First-principles data

Formula	Symmetry	Theory	Result
Ba2GeS5	Cm	r2SCAN + spin-orbit coupling	spin splitting of the valence band 11 meV; conduction-band spin splitting 4 meV
ordered Hg0.5Cd0.5S	P21/m, No. 11	r2SCAN + spin-orbit coupling	spin splitting of the valence band 0.00 meV; linear spin-splitting coefficient for holes 0.00 eV Å; conduction-band spin splitting 0.00 meV; linear spin-splitting coefficient of the conduction band 0.00 eV Å
C14H11Cl2N	P21	r2SCAN + spin-orbit coupling	spin splitting of the valence band 0.00 meV; conduction-band spin splitting 0.00 meV
Cs2HfI5Cl	I4mm	r2SCAN + spin-orbit coupling	spin splitting of the valence band 0.00 meV; linear spin-splitting coefficient for holes 0.09 eV Å; conduction-band spin splitting 0.00 meV
Li2CsICl2	P21/m, No. 11	r2SCAN + spin-orbit coupling	spin splitting of the valence band 0.00 meV; linear spin-splitting coefficient for holes 0.00 eV Å; conduction-band spin splitting 0.00 meV; linear spin-splitting coefficient of the conduction band 0.00 eV Å
SrCd3C4O12	R32, No. 155	r2SCAN + spin-orbit coupling	spin splitting of the valence band 0.00 meV; conduction-band spin splitting 0.00 meV
Al3Sc3C2O5	P63/mmc, No. 194	r2SCAN + spin-orbit coupling	spin splitting of the valence band 0.00 meV; linear spin-splitting coefficient for holes 0.00 eV Å; conduction-band spin splitting 0.00 meV; linear spin-splitting coefficient of the conduction band 0.00 eV Å
Sr2SnO9P2	C2/c, No. 15	r2SCAN + spin-orbit coupling	spin splitting of the valence band 0.00 meV; linear spin-splitting coefficient for holes 0.00 eV Å; conduction-band spin splitting 0.00 meV; linear spin-splitting coefficient of the conduction band 0.00 eV Å